{"compound": "monoclinic MgAs2P2", "space_group": "P2_1/c, monoclinic", "method": "TPSS", "mixing energy relative to MgP4 and MgAs4 in the P21/c structure [meV/atom]": 43.13}